Simulation summary

Formula; Space group; Theory; Density of states within about 0.4 eV of the Fermi energy [states/eV per atom]
spinel LiTi2O4; Fd-3m; LDA; 0.348